## Cu3 Hg1 Ti4 (space group I4/mmm, No. 139)
PBEsol results
N(E) within ~0.2 eV of E_F: 1.125 states/eV per atom

## Cu1 In1 Pt2 (space group I4/mmm, No. 139)
LAK results
N(E) within ~0.2 eV of E_F: 0.271 states/eV per atom
⟨v_F⟩: 9.943 10⁵ m/s

## Al1 Hf1 Nb2 (space group P4/mmm, No. 123), keeping the TaNb2Al lattice
r²SCAN+SOC results
N(E) within ~0.2 eV of E_F: 0.890 states/eV per atom
⟨v_F⟩: 3.219 10⁵ m/s

## ZrGaAl2 (space group I4/mmm)
PBEsol results
N(E) within ~0.2 eV of E_F: 0.314 states/eV per atom
⟨v_F⟩: 6.554 10⁵ m/s
Hill-averaged shear modulus G_H: 83.82 GPa
Young's modulus (Voigt–Reuss–Hill average): 200.6 GPa
C11: 194.0 GPa
C12: 106.8 GPa

## Al1 V2 (space group Cmcm, No. 63)
r²SCAN-L results
N(E) within ~0.2 eV of E_F: 0.870 states/eV per atom

## Ni1 Ti1 (space group P4/nmm, No. 129)
r²SCAN results
N(E) within ~0.2 eV of E_F: 1.210 states/eV per atom
⟨v_F⟩: 1.996 10⁵ m/s

## Zr2MoAu (space group P4/mmm), +1.5% shear strain between [100] and [001]
r²SCAN results
N(E) within ~0.2 eV of E_F: 0.742 states/eV per atom
⟨v_F⟩: 4.094 10⁵ m/s
elastic strain energy: 0.308 meV/atom
shear stress: 0.399 GPa

## Al1 Nb1 W1 (space group Imma, No. 74)
r²SCAN+SOC results
N(E) within ~0.2 eV of E_F: 0.544 states/eV per atom